Re substituting for Ti in Ti3Pt in Pm-3n (1 in 24) was studied in r2SCAN, where its ΔE_sub equals -0.3 eV.
YNb2B6 in P6/mmm was studied in r2SCAN+SOC, where its electronic density of states near the Fermi level (within about 0.2 eV) equals 0.227 states/eV per atom.
A neutral gallium-on-scandium antisite defect in ScGaAlN3 in Cmc2_1 (24-atom cell, μi = μi(pure element)) was studied in r2SCAN, where its formation enthalpy equals 2.7 eV.
Substitutional zinc on the silver site (site 2 of 2) in Ag2PbSnCl6 in R3 (25% Zn-doped) was studied in DD-PBE0, where its computed largest energy gap near the Fermi level equals 3.424 eV and its computed energy separation between the highest filled and lowest empty states equals 0.000 eV.
Within r2SCAN, Bi substituting for Ge in Sc4Rh7Ge6 in Im-3m (8.33% Bi) is found to have an electronic density of states near the Fermi level (within about 0.4 eV) of 0.396 states/eV per atom.
A (0001) film of Fe (about 8 Å thick, with Ni for the outermost Fe) was studied in PBEsol, where its computed band gap equals 0.0 eV.
Within PBEsol, a neutral vacant phosphorus site in a sheet of ZrP2O6F2 (33-atom cell, μi = μi(pure element)) is found to have a formation enthalpy of 12.7 eV.
Within HSE06, La3PdGa3Ge2 in P-62m is found to have a bulk modulus B0 of 74 GPa.